formula	space group	system	theory	remark	surface energy [J/m2]	lab value
Zn2Sn2GeO8	C2/m	(100) surface plane, 5.2 Å thin film	PBEsol	-	0.30	-
NaO3Cl	P21/m	(001) surface plane, 12.4 Å thin film	vdW-DF-C09	-	0.35	-
delafossite LaCuO2	-	(11-20) surface plane, 7.6 Å thin film	PBE	doubtful: it includes the strain energy of another functional's geometry	0.69	-
stishovite (silicon dioxide)	P42/mnm	(110) surface plane, 5.9 Å thin film	PBE+D3(BJ)	doubtful: it includes the strain energy of another functional's geometry	1.23	SiO2 (amorphous, fused silica): mean surface energy = 0.3 J/m² (approximate, solid-vapour)
ordered InP0.4As0.4Sb0.2	I-4m2	(100) surface plane, 4.3 Å thin film	revTPSS	doubtful: it includes the strain energy of another functional's geometry	0.40	-
EuGe2-type barium disilicide	-	(11-20) surface plane, 10.1 Å thin film	PBEsol	-	0.57	-
ordered In0.25Ga0.75As	Cm	(010) surface plane, 6.1 Å thin film	PBE	doubtful: it includes the strain energy of another functional's geometry	0.47	-
MnNiAs	F-43m	(110) surface, 10.0 Å film	r2SCAN	doubtful: it includes the strain energy of another functional's geometry	1.41	-